DFT results

Calculations on adsorbed PH<sub>3</sub> on Ge(111):H with every surface Ge site bearing one H (molecularly adsorbed at 0.80 per nm²) with r2SCAN+rVV10 yield a min. nonbonded d(P···H), P in adsorbate, H in surface of 2.91 Å and a largest P-H bond length change, adsorbed minus free molecule of 0.001 Å.